- gas-phase dissociative ionization e⁻ + MoCpH → MoCp + H⁺ + 2 e⁻: B2GP-PLYP-D3(BJ)//ωB97X-D3(BJ) (remark: not checked against measurements; a ground state's spin is unsure) thermochemical threshold at 0 K 16.76 eV
- scission of surface-bound HCOOH into surface-bound HCO and OH on Mo(110) predosed with Cl to 8.9 atoms/nm², cell cross-section 1.12 nm^2: rev-vdW-DF2 (remark: this method missed its lab check on clean surfaces' barriers; the layer rearranges into a higher form than its reference, and a lower one may exist; it binds differently on the clean surface) change in transition-state energy from the clean surface, with both energies relative to the gas 2.09 eV
- H interstitial near where Al2SiO5 meets the (0001) face of GaN, 5.1 Å into the GaN from interface 2, the N face, (000-1), of GaN against Al2SiO5, bonded to 1 Ga + 1 N at charge +1, bonded to 3 Ga at charge -1: TASK (remark: one site in one model; shallow levels aren't counted) stable charge state at the VBM of GaN 1 e, favored charge state under n-type-limit conditions, E_F = E_C of GaN -1 e
- amorphous mixed oxide of indium, gallium and zinc in the atomic proportions 2:1:2, In atom (bonded to 6 O at 2.11 to 2.34 Å), pristine structure from quench run 4: r2SCAN with semicore states (remark: such values missed their lab check, which had only other elements; a learned potential made the glass) ¹¹⁵In NQCC (C_Q) 205 MHz
- dissociation of adsorbed cyclo[CCCH2CHCCHCH2CH] into cyclo[CCCH2CHCCCH2CH]* and H* on Ir(111): harmonic transition-state theory on RPBE//rev-vdW-DF2 log10 of the rate constant of the forward reaction in s⁻¹ at 200 °C 6.9, log10 of the rate constant of the forward reaction in s⁻¹ at 300 °C 8.0, log10 of the rate constant of the forward reaction in s⁻¹ at 400 °C 8.8, log10 of the reverse rate constant in s⁻¹ at 300 °C, per site at unit coverages 6.5
- yttrium- and cerium-doped Pca2_1 HfO2 with the two dopants on 12.5% and 6.25% of the cation sites respectively and 3.12% of the O sites vacant for charge compensation, stress-free, one Hf26Y4Ce2O62 SQS, monodomain, 1 = long axis, 3 = polarization direction with fluorite as the nonpolar reference: r2SCAN+rVV10 (remark: not checked against measurements; the polar phase is strongly distorted) C44 71 GPa, C55 64 GPa, C66 72 GPa
- Al-rich antiphase boundary on (1 1 1) with displacement vector 1/2[1 0 0] in fluorite AuAl2: PBEsol (remark: not checked against measurements) APBE at the chemical potential of elemental Al 0.773 J/m2
- gas-phase dissociative ionization e⁻ + Ru(acac)(cod) → Ru(cod) + acac⁺ (rearranged) + 2 e⁻, acac: acetylacetonato, cod: 1,5-cyclooctadiene: ωB97M-V//ωB97X-D3(BJ) (remark: not checked against measurements) thermochemical threshold at 0 K 12.54 eV